DFT results

compound	symmetry	case	theory	remark	lowest zone-center optical phonon frequency (negative if imaginary) [cm-1]
cooperite (PtS)	-	under biaxial strain of -4.5% in the (100) plane, other dimensions fixed	DFT-PBEsol	-	109.1
hexagonal Ga2Sb	P6_3/mmc	+1.2% [0001] uniaxial strain	DFT (r2SCAN)	-	-60.52
tetragonal MgSc3Co2	P4/mmm	-	PET-OMat-S (machine-learned potential)	-	89.54
trigonal CdZnSeTe	P3m1	(0001) in-plane biaxial strain of -4.5%	DFT (r2SCAN)	-	20.51
orthorhombic Ni5Ge	Cmmm	-	DFT-PBEsol	-	165.5
tetragonal HgHf2Ti	P4/mmm	-	hybrid DFT (HSE06)	-	72.14
trigonal VNb3C2P2	P3m1	-	DFT-PBEsol	-	133.3
orthorhombic Cr4N	Cmmm	at a pressure of 2.5 GPa	DFT (r2SCAN)	doubtful	-86.99